Simulation summary

When Ge2InGaTe5 (P3m1, trigonal) is calculated with rev-vdW-DF2, the ΔEf is -0.15 eV atom⁻¹.